Calculated properties

Mo2AsP (P-6m2), W substituting for Mo, 1 in 18 | v2-sregTM | DOS near E_F (about ±0.4 eV): 0.444 states/eV per atom
L12 VCo3, Zn substituting for vanadium, substituted fraction x = 1/8 | optPBE-vdW | DOS near E_F (about ±0.4 eV): 1.165 states/eV per atom
Mn3Co5Ni2 (P4/mmm) | HSE06 hybrid DFT (remark: not the ground state) | DOS near E_F (about ±0.4 eV): 0.321 states/eV per atom | spin polarization around the Fermi energy: -38.12 % | highest spin moment of any atom: 3.829 μ_B
trigonal SnSi4C3Ge2 (P3m1), neutral Si-on-Ge antisite defect (site 2 of 2), supercell of 30 atoms | DFT (PBEsol) | DOS near E_F (about ±0.4 eV): 0.174 states/eV per atom
cubic Sc-Pt compound ScPt7 (Fm-3m), neutral missing Pt atom (next to 10 Pt and 2 Sc), supercell of 32 atoms | HISS | DOS near E_F (about ±0.4 eV): 0.644 states/eV per atom
tetragonal TiNbGe (titanium niobium germanide) (P4/nmm), Sc substituting for Ti, substituted fraction x = 1/8 | r²SCAN+rVV10 | DOS near E_F (about ±0.4 eV): 0.660 states/eV per atom
tetragonal Ti-Mo compound TiMo8 (I4/mmm) | r²SCAN+rVV10 | DOS near E_F (about ±0.4 eV): 0.538 states/eV per atom
MnFeAl12 (Amm2), neutral H interstitial, 28-atom cell | DFT-LDA | DOS near E_F (about ±0.4 eV): 0.316 states/eV per atom